Computed values

orthorhombic Sn4Cd2Te5S [#65] | DFT-LDA (remark: doubtful: the cell and its end members may not have kept one structure) | formation energy referenced to the I4/mmm phases of Sn2CdS3 and Sn2CdTe3: 35.47 meV/atom